Task: estimate the transition-state theory on RPBE//r2SCAN+rVV10 result for the reaction GeH4(g) → GeH3* + H* (dissociative adsorption) at the two atoms of one dimer (bare Si and bare Si) on bare Si(001)-2×1 in a supercell containing four dimers (periodic surface cell, 1.18 nm²) (remark: r2SCAN+rVV10 missed its lab check on barriers).
Answer: common logarithm of the barrier-crossing frequency per free site, in s⁻¹, from the gas at 1 Torr and 400 °C 0.1, common logarithm of the barrier-crossing frequency per free site, in s⁻¹, from the gas at 1 Torr and 600 °C 0.8, common logarithm of the barrier-crossing frequency per free site, in s⁻¹, from the gas at 1 Torr and 800 °C 1.2 and common logarithm of the barrier-crossing frequency per free site, in s⁻¹, from the gas at 1 Torr and 1000 °C 1.6